With r2SCAN meta-GGA, we obtain for AlAs (F-43m) (under uniaxial tension along [211], all other stress components relaxed) a stored elastic energy at 15% elongation of 164.2 meV/atom, a stored elastic energy at 17.5% elongation of 214.3 meV/atom, a stored elastic energy at 20% elongation of 266.4 meV/atom and a stored elastic energy at 22.5% elongation of 317.7 meV/atom. Calculations on Ru (Fm-3m) (shear plane (110), shear direction [1-10], remaining stresses zero) with r2SCAN meta-GGA (remark: past the first instability in r2SCAN) yield an energy increase ΔE relative to the unsheared crystal at 14% shear strain of 112.2 meV/atom, an energy increase ΔE relative to the unsheared crystal at 17.5% shear strain of 176.2 meV/atom, an energy increase ΔE relative to the unsheared crystal at 21% shear strain of 252.2 meV/atom, an energy increase ΔE relative to the unsheared crystal at 24.5% shear strain of 336.7 meV/atom, an energy increase ΔE relative to the unsheared crystal at 26.4% shear strain of 384.5 meV/atom and an energy increase ΔE relative to the unsheared crystal at 28% shear strain of 425.6 meV/atom.